Relaxed structures from a DFT study of B on O's site in Zn2SnO4 (P4122)

They can include metastable forms and reference structures, such as a clean host or a free molecule. Learned potentials proposed many of the starting structures, and made any amorphous part.

A periodic cell (BO159Sn40Zn80, charge +1), relaxed in r2SCAN with forces of up to 0.12 eV/Å left:
280
Lattice="6.133 12.266 -8.6148 6.133 12.266 8.6148 12.266 -6.133 -8.6148" pbc="T T T"
Zn 17.035 6.144 -15.072
O 18.35 7.719 -15.115
Zn 18.475 10.833 -13.095
O 16.812 3.204 -13.021
O 16.833 6.079 -12.982
O 16.895 9.368 -12.996
Sn 15.331 4.705 -12.928
O 13.834 6.08 -12.872
O 13.891 9.349 -12.836
O 19.927 9.385 -12.715
Zn 16.857 7.692 -11.851
Zn 19.814 12.51 -11.083
O 15.194 4.558 -10.861
Zn 13.657 0.011 -10.763
Sn 13.702 3.068 -10.778
O 12.33 4.569 -10.827
Zn 13.645 6.134 -10.775
Sn 13.713 9.199 -10.774
O 12.35 10.708 -10.831
O 15.239 10.683 -10.833
O 12.332 1.569 -10.717
O 15.205 1.586 -10.692
O 12.335 7.705 -10.724
O 15.21 7.716 -10.685
O 18.464 7.724 -10.704
O 21.339 13.913 -10.736
O 18.749 10.839 -10.138
Zn 10.71 4.578 -9.702
Zn 16.844 4.557 -9.717
Zn 10.721 10.705 -9.699
Zn 16.712 10.714 -9.54
B 19.447 11.2 -8.968
O 19.862 12.514 -8.927
O 13.843 0.073 -8.671
O 13.85 2.929 -8.706
O 13.826 6.196 -8.679
Zn 18.373 7.398 -8.665
O 7.711 9.055 -8.705
O 13.859 9.067 -8.707
O 7.697 12.321 -8.667
O 13.843 12.324 -8.674
Sn 21.5 13.791 -8.668
Zn 18.318 13.856 -8.689
O 19.982 15.239 -8.728
Zn 12.272 -4.757 -8.61
O 10.699 0.066 -8.567
Zn 12.267 1.38 -8.625
Sn 15.346 1.441 -8.627
O 10.699 6.189 -8.571
O 16.807 6.167 -8.564
Zn 12.259 7.509 -8.628
Sn 9.2 7.561 -8.625
Sn 15.324 7.563 -8.613
O 10.702 12.323 -8.565
Zn 12.263 13.64 -8.627
Sn 15.31 13.725 -8.6
O 10.69 2.93 -8.538
O 16.831 9.044 -8.499
O 10.693 9.054 -8.55
O 16.848 12.383 -8.537
O 16.799 15.241 -8.534
Zn 13.859 -1.555 -7.575
Zn 13.823 4.575 -7.556
Zn 7.679 4.574 -7.545
Zn 7.687 10.699 -7.547
Zn 13.818 10.705 -7.541
Zn 19.962 16.881 -7.521
Zn 19.933 10.404 -7.224
O 15.486 1.589 -6.555
O 9.336 7.704 -6.56
O 18.389 7.74 -6.582
O 18.351 13.853 -6.558
O 21.574 13.851 -6.602
O 9.341 -4.542 -6.537
Sn 10.828 -3.068 -6.481
O 12.212 -1.568 -6.48
Zn 10.89 0.01 -6.479
O 9.355 1.567 -6.536
O 12.202 1.572 -6.52
Sn 10.83 3.079 -6.476
Zn 10.888 6.138 -6.475
Zn 17.041 6.14 -6.471
O 6.055 7.696 -6.528
O 12.21 7.697 -6.531
O 15.47 7.689 -6.537
Sn 4.699 9.208 -6.467
Sn 10.831 9.193 -6.478
Zn 10.902 12.25 -6.487
O 12.218 13.831 -6.53
O 9.333 13.858 -6.534
O 15.473 13.867 -6.538
Sn 10.845 15.33 -6.476
Zn 17.03 18.414 -6.462
O 9.361 -1.56 -6.358
O 9.332 4.558 -6.393
O 12.21 4.572 -6.42
O 15.477 4.563 -6.398
Sn 16.939 9.178 -6.416
O 6.069 10.702 -6.419
O 9.334 10.672 -6.402
O 12.212 10.682 -6.431
O 15.465 10.686 -6.382
Zn 17.035 12.289 -6.436
Sn 16.967 15.351 -6.446
O 12.208 16.839 -6.415
O 15.476 16.831 -6.376
O 18.343 16.843 -6.408
O 21.607 16.827 -6.383
O 18.279 10.684 -6.216
Zn 13.838 1.621 -5.451
Zn 7.696 1.554 -5.392
Zn 7.691 7.689 -5.401
Zn 13.808 7.71 -5.382
Zn 7.695 13.833 -5.356
Zn 13.825 13.83 -5.38
Zn 19.953 13.817 -5.388
Zn 19.957 19.963 -5.382
O 13.845 -0.079 -4.365
O 4.581 3.203 -4.372
O 10.687 3.222 -4.411
O 16.829 3.226 -4.407
O 4.567 6.084 -4.367
O 10.696 6.083 -4.377
O 16.855 6.093 -4.382
O 10.687 9.325 -4.412
O 16.77 9.309 -4.354
O 10.732 12.164 -4.433
O 10.714 15.459 -4.406
O 16.828 15.484 -4.386
O 10.707 18.346 -4.37
O 16.841 18.35 -4.365
Zn 6.157 -1.363 -4.323
Sn 9.246 -1.43 -4.285
O 10.8 -0.103 -4.305
Sn 9.196 4.71 -4.323
Sn 15.347 4.727 -4.336
Zn 6.136 4.765 -4.317
Zn 12.264 4.784 -4.334
O 7.696 6.078 -4.265
O 13.839 6.088 -4.266
Sn 9.204 10.826 -4.333
Sn 15.323 10.844 -4.309
Zn 6.134 10.88 -4.321
Zn 12.277 10.864 -4.322
O 7.692 12.19 -4.288
O 13.826 12.213 -4.26
O 16.813 12.229 -4.344
Sn 9.246 16.938 -4.301
Zn 12.287 17.022 -4.32
Sn 15.339 16.983 -4.308
Zn 18.4 17.029 -4.306
O 13.836 18.35 -4.259
O 7.75 -0.056 -4.242
O 7.717 3.205 -4.233
O 13.857 3.231 -4.245
O 7.706 9.331 -4.244
O 13.831 9.35 -4.22
Zn 18.372 10.905 -4.217
O 19.981 12.208 -4.24
O 13.854 15.482 -4.226
O 19.979 15.471 -4.233
Zn 10.673 1.59 -3.273
Zn 10.813 13.769 -3.31
Zn 10.751 19.98 -3.269
Zn 4.58 1.555 -3.229
Zn 4.584 7.7 -3.241
Zn 10.711 7.7 -3.243
Zn 16.832 7.68 -3.204
Zn 16.841 13.842 -3.222
Zn 16.849 19.966 -3.241
O 9.061 4.561 -2.252
O 15.214 4.604 -2.257
O 9.071 10.651 -2.265
Zn 7.519 0.014 -2.156
O 12.311 1.672 -2.176
Sn 7.569 3.074 -2.165
Sn 13.707 3.165 -2.181
O 2.934 4.551 -2.201
O 6.197 4.573 -2.213
O 12.318 4.63 -2.223
Zn 7.517 6.138 -2.158
Zn 13.649 6.185 -2.172
Sn 7.569 9.187 -2.172
O 6.192 10.693 -2.23
O 12.321 10.723 -2.207
O 15.189 10.706 -2.235
O 18.469 10.699 -2.184
Zn 7.543 12.232 -2.193
Zn 13.655 12.277 -2.155
O 9.18 13.645 -2.249
Sn 13.714 15.344 -2.151
O 12.34 16.844 -2.217
O 15.201 16.833 -2.242
O 9.116 16.862 -2.248
Zn 13.65 18.41 -2.163
Sn 13.705 21.468 -2.157
O 2.935 1.57 -2.061
O 6.2 1.569 -2.101
O 9.069 1.584 -2.064
O 6.191 7.695 -2.105
O 9.065 7.699 -2.078
O 12.32 7.726 -2.099
O 15.181 7.724 -2.064
O 18.459 7.691 -2.092
Sn 13.691 9.226 -2.145
Sn 19.836 9.187 -2.144
O 12.357 13.838 -2.107
O 15.204 13.856 -2.066
O 12.323 19.972 -2.096
O 15.197 19.977 -2.08
Sn 7.769 15.209 -2.019
Zn 4.6 4.573 -1.062
Zn 10.692 4.624 -1.097
Zn 16.864 4.619 -1.088
Zn 10.696 10.731 -1.086
Zn 16.832 10.717 -1.081
Zn 10.748 16.844 -1.062
O 1.58 2.92 -0.08
O 7.702 2.94 -0.087
O 7.71 6.193 -0.057
O 13.829 6.208 -0.058
O 7.711 9.049 -0.096
O 13.849 9.08 -0.074
O 7.68 12.268 -0.087
Sn 9.165 13.722 -0.072
O 13.852 15.199 -0.081
O 13.824 18.458 -0.061
Sn 3.063 1.425 0.011
Zn 6.145 7.505 -0.004
Zn 12.265 7.536 -0.002
Sn 9.206 7.575 -0.006
Sn 15.326 7.576 0.002
O 13.828 12.336 -0.047
Zn 12.251 13.65 -0.009
Sn 15.331 13.703 0.001
O 10.646 18.485 0.041
Zn 12.276 19.773 0.003
O 4.556 2.921 0.08
O 4.573 6.192 0.061
O 10.709 6.21 0.056
O 16.832 6.21 0.063
O 4.568 9.062 0.073
O 10.688 9.079 0.082
O 16.816 9.065 0.075
O 10.667 12.348 0.057
O 10.734 15.214 0.092
O 10.707 21.369 0.066
Zn 7.698 4.591 1.081
Zn 7.701 10.685 1.07
Zn 13.829 10.731 1.089
O 9.315 13.878 2.044
O 6.081 7.709 2.098
O 9.348 7.721 2.067
O 12.216 7.712 2.099
Sn 4.713 9.212 2.139
Zn 10.861 12.27 2.138
O 12.212 13.817 2.108
Zn 4.765 6.142 2.152
Sn 10.842 9.21 2.151
O 6.083 10.713 2.203
O 9.341 10.691 2.24
O 12.213 10.714 2.213
Sn 10.849 15.319 2.165
O 12.191 16.849 2.2
Zn 10.856 18.403 2.151
O 3.199 4.537 2.251
O 9.344 16.794 2.308
Zn 7.704 7.694 3.219
Zn 7.708 13.809 3.245
O 10.707 9.347 4.223
O 10.71 12.211 4.248
Sn 9.214 10.832 4.312
Zn 6.148 10.885 4.302
O 7.721 9.339 4.389
O 7.709 12.205 4.364
O 7.731 15.46 4.41
Sn 9.221 16.961 4.362
O 6.203 10.707 6.397
O 9.072 10.687 6.38
Zn 7.526 12.267 6.461

A periodic cell (BO159Sn40Zn80, charge +3), relaxed in r2SCAN:
280
Lattice="6.133 12.266 -8.6148 6.133 12.266 8.6148 12.266 -6.133 -8.6148" pbc="T T T"
Zn 17.029 6.124 -15.078
O 18.332 7.728 -15.09
Zn 18.596 10.453 -13.261
O 16.804 3.186 -13.016
O 16.826 6.047 -13.004
O 16.912 9.36 -12.997
Sn 15.317 4.686 -12.934
O 13.831 6.071 -12.863
O 13.923 9.346 -12.818
Zn 16.786 7.633 -11.874
Zn 18.581 12.46 -11.736
O 15.19 4.541 -10.862
Zn 13.649 -0.003 -10.769
Sn 13.698 3.056 -10.77
O 12.325 4.553 -10.824
Zn 13.629 6.119 -10.77
Sn 13.714 9.193 -10.76
O 12.354 10.701 -10.817
O 15.264 10.672 -10.812
O 12.334 1.548 -10.721
O 15.194 1.562 -10.694
O 18.375 7.566 -10.719
O 12.336 7.704 -10.716
O 15.196 7.7 -10.682
O 21.333 13.901 -10.704
O 18.854 10.988 -10.408
B 20.096 11.439 -9.932
Zn 16.83 4.523 -9.709
Zn 10.708 4.578 -9.7
Zn 10.725 10.705 -9.677
Zn 16.695 10.728 -9.474
O 20.109 12.157 -8.751
O 13.844 0.06 -8.663
O 13.851 2.912 -8.697
O 13.82 6.182 -8.675
O 7.728 9.061 -8.696
O 13.881 9.066 -8.696
O 7.695 12.326 -8.652
Sn 21.545 13.777 -8.688
O 19.937 15.12 -8.712
Zn 12.27 -4.76 -8.614
O 10.713 0.05 -8.561
Zn 12.274 1.369 -8.626
Sn 15.349 1.426 -8.627
O 10.708 6.183 -8.562
Zn 18.347 7.336 -8.617
Zn 12.264 7.505 -8.619
Sn 15.322 7.538 -8.617
Sn 9.217 7.561 -8.62
O 13.826 12.325 -8.64
Zn 12.24 13.656 -8.575
Sn 15.282 13.735 -8.566
Zn 18.333 13.781 -8.647
O 10.69 2.921 -8.544
O 16.789 6.13 -8.548
O 16.866 9.027 -8.536
O 10.707 9.055 -8.531
O 10.697 12.325 -8.54
O 16.846 12.397 -8.549
O 16.775 15.222 -8.513
Zn 13.88 -1.566 -7.583
Zn 7.694 4.572 -7.551
Zn 13.82 4.566 -7.549
Zn 7.696 10.699 -7.533
Zn 13.809 10.698 -7.518
Zn 19.944 16.83 -7.539
Zn 19.963 10.951 -7.145
O 9.344 7.701 -6.55
O 15.484 7.69 -6.551
O 18.376 7.71 -6.579
O 18.35 13.821 -6.558
O 21.575 13.832 -6.614
O 9.313 -4.56 -6.548
Sn 10.764 -3.089 -6.523
O 12.179 -1.604 -6.541
Zn 10.905 0.005 -6.47
O 9.361 1.559 -6.526
O 12.187 1.565 -6.511
O 15.499 1.561 -6.548
Sn 10.825 3.085 -6.49
Zn 10.895 6.137 -6.465
O 6.073 7.714 -6.512
O 12.218 7.694 -6.525
Sn 4.695 9.206 -6.463
Sn 10.837 9.187 -6.459
Sn 16.961 9.168 -6.452
Zn 10.883 12.245 -6.454
O 9.314 13.842 -6.509
O 12.176 13.843 -6.467
O 15.461 13.848 -6.511
Zn 17.021 18.394 -6.453
O 15.47 4.534 -6.382
O 9.325 4.559 -6.389
O 12.209 4.564 -6.41
Zn 17.01 6.111 -6.448
O 6.075 10.699 -6.402
O 9.338 10.671 -6.372
O 12.208 10.687 -6.402
O 15.488 10.674 -6.394
O 18.284 10.721 -6.409
Zn 16.972 12.302 -6.424
Sn 10.795 15.332 -6.4
Sn 16.959 15.34 -6.438
O 12.171 16.832 -6.353
O 15.46 16.817 -6.359
O 18.341 16.821 -6.403
O 21.588 16.803 -6.391
O 9.375 -1.539 -6.325
Zn 13.851 1.613 -5.495
Zn 7.699 1.552 -5.386
Zn 7.702 7.691 -5.397
Zn 13.823 7.681 -5.391
Zn 7.694 13.733 -5.377
Zn 13.8 13.827 -5.354
Zn 19.96 13.844 -5.388
Zn 19.936 19.957 -5.366
O 13.756 -0.156 -4.46
O 4.557 3.188 -4.397
O 16.834 3.218 -4.395
O 10.673 3.259 -4.423
O 4.569 6.076 -4.369
O 10.688 6.079 -4.366
O 16.843 6.074 -4.376
O 10.696 9.314 -4.387
O 16.839 9.328 -4.395
O 10.711 12.17 -4.379
O 16.83 12.199 -4.357
O 16.821 15.463 -4.38
O 16.833 18.336 -4.355
Zn 6.175 -1.386 -4.303
Sn 9.267 -1.416 -4.252
Sn 9.171 4.73 -4.323
Sn 15.338 4.699 -4.317
Zn 6.13 4.757 -4.316
Zn 12.257 4.776 -4.316
O 7.671 6.081 -4.253
O 13.833 6.061 -4.267
Zn 6.128 10.843 -4.307
Sn 9.21 10.797 -4.301
Sn 15.331 10.818 -4.313
Zn 12.277 10.862 -4.308
Zn 18.381 10.89 -4.259
O 13.837 12.194 -4.256
O 19.971 12.184 -4.306
O 10.651 15.494 -4.291
Zn 12.273 17.033 -4.279
Sn 15.331 16.968 -4.295
Zn 18.392 17.024 -4.298
O 10.672 18.349 -4.283
O 7.764 -0.052 -4.219
O 10.794 -0.023 -4.214
O 7.709 3.196 -4.211
O 13.847 3.178 -4.241
O 7.711 9.315 -4.219
O 13.857 9.322 -4.229
O 19.985 9.341 -4.235
O 7.696 12.165 -4.236
O 13.834 15.475 -4.206
O 19.967 15.461 -4.229
Sn 9.207 16.994 -4.196
O 13.828 18.341 -4.237
O 7.773 15.438 -3.972
Zn 10.788 13.763 -3.252
Zn 4.562 1.54 -3.218
Zn 10.422 1.787 -3.238
Zn 4.584 7.688 -3.229
Zn 10.706 7.679 -3.218
Zn 16.841 7.674 -3.222
Zn 16.842 13.82 -3.221
Zn 10.733 20.012 -3.21
Zn 16.85 19.96 -3.235
Sn 13.712 3.076 -2.182
O 9.047 4.531 -2.245
O 2.922 4.551 -2.213
O 6.153 4.581 -2.21
O 12.329 4.569 -2.215
O 15.197 4.566 -2.245
Zn 13.634 6.133 -2.17
Sn 7.568 9.15 -2.151
Sn 13.705 9.188 -2.155
Sn 19.83 9.184 -2.156
O 6.185 10.646 -2.208
O 9.066 10.637 -2.229
O 12.34 10.692 -2.211
O 15.202 10.674 -2.246
O 18.468 10.696 -2.2
Zn 7.522 12.151 -2.157
Zn 13.673 12.248 -2.153
O 12.334 16.828 -2.187
O 15.193 16.819 -2.229
Sn 13.72 21.473 -2.152
Zn 7.472 0.014 -2.125
O 2.928 1.574 -2.058
O 6.156 1.572 -2.068
O 12.154 1.731 -2.095
Sn 7.505 3.087 -2.132
Zn 7.501 6.119 -2.133
O 6.182 7.671 -2.081
O 9.059 7.67 -2.056
O 12.325 7.695 -2.094
O 15.189 7.69 -2.081
O 18.459 7.688 -2.101
O 9.167 13.652 -2.106
O 12.355 13.815 -2.078
O 15.205 13.833 -2.064
Sn 13.717 15.324 -2.141
Zn 13.661 18.413 -2.149
O 12.339 19.978 -2.084
O 15.206 19.978 -2.072
O 8.969 1.576 -2.019
O 8.977 17.135 -1.982
Sn 7.588 15.055 -1.923
Zn 10.699 4.595 -1.09
Zn 16.864 4.612 -1.104
Zn 10.728 10.651 -1.09
Zn 16.837 10.711 -1.088
Zn 4.565 4.567 -1.037
Zn 10.853 16.881 -0.956
O 1.571 2.915 -0.083
O 7.663 2.942 -0.054
O 13.825 6.162 -0.063
O 7.714 9.039 -0.075
O 13.852 9.047 -0.08
O 7.709 12.3 -0.054
O 13.845 15.173 -0.07
O 13.841 18.457 -0.055
Sn 3.062 1.43 0.018
O 7.696 6.172 -0.033
Zn 6.14 7.489 0.026
Sn 9.2 7.546 0.019
Zn 12.265 7.501 0.002
Sn 15.316 7.534 -0.018
O 13.866 12.296 -0.042
Sn 9.28 13.596 -0.032
Zn 12.313 13.605 0.007
Sn 15.348 13.686 0.003
Zn 12.32 19.813 0.02
O 4.528 2.936 0.138
O 4.565 6.172 0.089
O 10.703 6.181 0.066
O 16.84 6.196 0.069
O 4.569 9.04 0.086
O 10.694 9.04 0.095
O 16.796 9.041 0.051
O 10.762 12.263 0.081
O 10.658 15.194 0.076
O 10.731 18.51 0.078
O 10.716 21.382 0.076
Zn 7.665 4.579 1.125
Zn 7.718 10.66 1.099
Zn 13.842 10.688 1.089
O 9.315 13.867 2.02
O 6.073 7.685 2.128
O 9.344 7.708 2.086
O 12.212 7.687 2.107
O 12.216 13.813 2.095
Zn 4.741 6.129 2.185
Sn 4.718 9.198 2.152
Sn 10.846 9.188 2.163
O 6.087 10.704 2.201
O 9.366 10.693 2.242
O 12.246 10.672 2.236
Zn 10.931 12.231 2.177
Sn 10.846 15.309 2.155
O 12.197 16.823 2.188
Zn 10.913 18.42 2.167
O 3.155 4.526 2.337
O 9.379 16.835 2.259
Zn 7.701 7.692 3.244
Zn 7.698 13.81 3.228
O 10.717 9.343 4.232
O 10.73 12.205 4.25
Sn 9.224 10.831 4.316
Zn 6.155 10.887 4.304
O 7.73 9.345 4.393
O 7.723 12.209 4.356
Sn 9.226 16.957 4.355
O 6.213 10.709 6.397
O 9.082 10.696 6.385
Zn 7.531 12.266 6.463

A periodic cell (BO159Sn40Zn80, charge +2, atomic moments summing to 0.8 μB), relaxed in r2SCAN:
280
Lattice="6.133 12.266 -8.6148 6.133 12.266 8.6148 12.266 -6.133 -8.6148" pbc="T T T"
Zn 17.028 6.14 -15.072
O 18.344 7.711 -15.121
Zn 18.466 10.862 -13.126
O 16.818 3.208 -13.012
O 16.842 6.083 -12.967
O 16.905 9.371 -12.989
Sn 15.334 4.707 -12.921
O 13.838 6.081 -12.865
O 13.898 9.342 -12.827
O 19.923 9.39 -12.769
Zn 16.848 7.7 -11.851
Zn 19.82 12.51 -11.08
O 15.192 4.561 -10.855
Zn 13.652 0.009 -10.763
Sn 13.701 3.067 -10.775
O 12.328 4.567 -10.825
Zn 13.64 6.131 -10.769
Sn 13.709 9.195 -10.766
O 12.35 10.705 -10.824
O 15.232 10.68 -10.835
O 12.329 1.567 -10.717
O 15.203 1.585 -10.692
O 12.334 7.703 -10.716
O 15.219 7.721 -10.674
O 18.477 7.763 -10.666
O 21.327 13.884 -10.713
O 18.728 10.813 -10.157
Zn 10.711 4.581 -9.697
Zn 16.833 4.563 -9.706
Zn 10.724 10.704 -9.691
Zn 16.672 10.714 -9.524
B 19.459 11.127 -9.002
O 19.874 12.415 -8.842
O 13.843 0.072 -8.672
O 13.85 2.927 -8.702
O 13.82 6.194 -8.673
O 7.708 9.056 -8.698
O 13.863 9.072 -8.697
O 7.698 12.323 -8.664
O 13.844 12.323 -8.671
Zn 18.317 13.82 -8.67
O 19.976 15.202 -8.713
Zn 12.269 -4.758 -8.616
O 10.704 0.065 -8.569
Zn 12.269 1.381 -8.623
Sn 15.346 1.441 -8.627
O 10.698 6.192 -8.562
O 16.813 6.177 -8.557
Zn 18.356 7.431 -8.627
Zn 12.255 7.515 -8.62
Sn 9.2 7.564 -8.618
Sn 15.315 7.556 -8.601
O 10.706 12.323 -8.56
Zn 12.265 13.64 -8.622
Sn 15.308 13.727 -8.594
Sn 21.498 13.772 -8.65
O 10.689 2.932 -8.534
O 16.83 9.042 -8.495
O 10.692 9.058 -8.535
O 16.843 12.376 -8.535
O 16.801 15.233 -8.531
Zn 13.855 -1.558 -7.584
Zn 13.82 4.572 -7.551
Zn 7.686 4.576 -7.542
Zn 7.689 10.701 -7.545
Zn 13.811 10.713 -7.528
Zn 19.96 16.873 -7.519
Zn 19.95 10.272 -7.238
O 15.488 1.587 -6.554
O 9.333 7.711 -6.551
O 18.393 7.752 -6.571
O 18.349 13.849 -6.552
O 21.58 13.846 -6.59
O 9.343 -4.548 -6.536
Sn 10.824 -3.07 -6.481
O 12.207 -1.571 -6.496
Zn 10.88 0.008 -6.484
O 9.353 1.566 -6.538
O 12.197 1.568 -6.518
Sn 10.829 3.078 -6.471
Zn 10.889 6.138 -6.468
Zn 17.032 6.14 -6.458
O 6.057 7.698 -6.523
O 12.205 7.704 -6.521
O 15.47 7.69 -6.53
Sn 4.701 9.209 -6.46
Sn 10.824 9.2 -6.464
Zn 10.895 12.261 -6.47
O 12.216 13.831 -6.52
O 9.335 13.852 -6.538
O 15.473 13.861 -6.533
Sn 10.848 15.329 -6.477
Zn 17.027 18.41 -6.458
O 9.364 -1.565 -6.358
O 9.332 4.557 -6.385
O 12.21 4.569 -6.411
O 15.476 4.56 -6.39
Sn 16.931 9.182 -6.411
O 6.075 10.707 -6.407
O 9.332 10.69 -6.382
O 12.204 10.694 -6.411
O 15.467 10.691 -6.376
Zn 17.033 12.289 -6.434
Sn 16.963 15.348 -6.445
O 12.207 16.839 -6.405
O 15.473 16.833 -6.37
O 18.343 16.839 -6.405
O 21.609 16.828 -6.378
O 18.302 10.679 -6.277
Zn 13.833 1.627 -5.458
Zn 7.703 1.554 -5.386
Zn 7.69 7.693 -5.395
Zn 13.8 7.705 -5.372
Zn 7.694 13.813 -5.396
Zn 13.825 13.834 -5.376
Zn 19.951 13.818 -5.385
Zn 19.958 19.961 -5.381
O 13.843 -0.076 -4.364
O 4.572 3.199 -4.375
O 10.686 3.218 -4.401
O 16.83 3.221 -4.402
O 4.567 6.082 -4.372
O 10.695 6.082 -4.371
O 16.853 6.089 -4.377
O 10.683 9.339 -4.396
O 16.787 9.325 -4.356
O 10.711 12.191 -4.389
O 16.82 12.223 -4.352
O 10.69 15.456 -4.401
O 16.826 15.481 -4.384
O 10.709 18.348 -4.363
O 16.839 18.347 -4.361
Zn 6.161 -1.379 -4.305
Sn 9.246 -1.427 -4.288
O 10.795 -0.098 -4.302
Sn 9.193 4.711 -4.318
Sn 15.344 4.723 -4.327
Zn 6.135 4.764 -4.312
Zn 12.261 4.779 -4.325
O 7.693 6.081 -4.261
O 13.835 6.082 -4.258
Sn 9.199 10.832 -4.315
Sn 15.322 10.845 -4.302
Zn 6.136 10.885 -4.314
Zn 12.27 10.876 -4.312
O 13.824 12.216 -4.253
Sn 9.244 16.956 -4.324
Zn 12.288 17.022 -4.316
Sn 15.338 16.976 -4.302
Zn 18.402 17.029 -4.303
O 13.835 18.349 -4.252
O 7.745 -0.058 -4.241
O 7.713 3.206 -4.23
O 13.858 3.219 -4.232
O 7.702 9.346 -4.231
O 13.834 9.348 -4.217
O 19.989 9.333 -4.211
Zn 18.379 10.906 -4.239
O 7.699 12.222 -4.244
O 19.976 12.206 -4.245
O 13.843 15.482 -4.219
O 19.981 15.472 -4.232
Zn 10.676 1.585 -3.258
Zn 10.803 13.792 -3.28
Zn 10.748 19.981 -3.258
Zn 4.58 1.551 -3.219
Zn 4.583 7.698 -3.237
Zn 10.71 7.699 -3.239
Zn 16.834 7.683 -3.206
Zn 16.841 13.839 -3.224
Zn 16.848 19.963 -3.235
O 9.085 16.85 -2.252
Zn 7.517 0.014 -2.155
Sn 7.563 3.076 -2.158
Sn 13.701 3.156 -2.165
O 2.932 4.55 -2.206
O 6.194 4.576 -2.213
O 9.058 4.562 -2.247
O 12.316 4.617 -2.214
O 15.215 4.587 -2.249
Zn 7.515 6.14 -2.156
Zn 13.647 6.176 -2.17
Sn 7.568 9.197 -2.16
O 6.191 10.705 -2.21
O 9.059 10.69 -2.242
O 12.327 10.718 -2.207
O 15.19 10.702 -2.233
O 18.467 10.699 -2.19
Zn 7.508 12.241 -2.166
Zn 13.658 12.274 -2.151
O 12.33 16.838 -2.211
O 15.196 16.833 -2.233
Zn 13.65 18.409 -2.157
Sn 13.71 21.467 -2.152
O 2.931 1.57 -2.067
O 6.2 1.568 -2.097
O 9.067 1.587 -2.059
O 12.32 1.643 -2.145
O 6.193 7.703 -2.101
O 9.064 7.714 -2.071
O 12.32 7.72 -2.098
O 15.184 7.715 -2.066
O 18.461 7.691 -2.097
Sn 13.696 9.217 -2.143
Sn 19.835 9.189 -2.145
O 9.152 13.749 -2.135
O 12.345 13.839 -2.085
O 15.198 13.853 -2.068
Sn 7.722 15.253 -2.119
Sn 13.712 15.343 -2.147
O 12.323 19.972 -2.09
O 15.197 19.975 -2.073
Zn 4.596 4.574 -1.064
Zn 10.69 4.614 -1.09
Zn 16.865 4.613 -1.084
Zn 10.711 10.697 -1.089
Zn 16.835 10.714 -1.08
Zn 10.744 16.842 -1.064
O 1.58 2.915 -0.081
O 7.702 2.945 -0.083
O 7.706 6.201 -0.054
O 13.833 6.195 -0.058
O 7.716 9.069 -0.087
O 13.846 9.07 -0.074
O 7.685 12.324 -0.066
O 13.842 15.192 -0.076
O 13.823 18.459 -0.056
Sn 3.069 1.424 0.002
Zn 6.141 7.51 -0.002
Zn 12.266 7.518 -0.001
Sn 9.205 7.577 0
Sn 15.327 7.573 0.003
O 13.845 12.325 -0.044
Zn 12.288 13.634 0.009
Sn 9.236 13.654 -0.029
Sn 15.339 13.705 -0.002
O 10.645 18.471 0.043
Zn 12.274 19.773 0.006
O 4.557 2.922 0.079
O 4.574 6.193 0.061
O 10.703 6.205 0.06
O 16.832 6.204 0.064
O 4.568 9.064 0.075
O 10.694 9.07 0.087
O 16.816 9.06 0.074
O 10.717 12.307 0.072
O 10.68 15.2 0.09
O 10.703 21.362 0.075
Zn 7.698 4.596 1.085
Zn 7.709 10.689 1.09
Zn 13.837 10.714 1.089
O 9.3 13.884 2.046
Zn 4.772 6.146 2.147
O 6.083 7.713 2.1
O 9.346 7.723 2.071
O 12.217 7.703 2.101
Sn 4.713 9.214 2.14
O 12.209 13.82 2.105
O 3.203 4.537 2.238
Sn 10.846 9.203 2.156
O 6.083 10.72 2.201
O 9.353 10.701 2.242
O 12.227 10.698 2.225
Zn 10.903 12.253 2.169
Sn 10.85 15.323 2.172
O 12.189 16.846 2.193
Zn 10.863 18.406 2.153
O 9.336 16.784 2.294
Zn 7.703 7.694 3.224
Zn 7.698 13.805 3.275
O 10.709 9.343 4.226
Sn 9.218 10.827 4.317
Zn 6.147 10.882 4.307
O 10.715 12.209 4.252
O 7.721 9.34 4.392
O 7.712 12.197 4.368
Sn 9.218 16.965 4.357
O 6.204 10.703 6.401
O 9.074 10.687 6.383
Zn 7.523 12.264 6.466
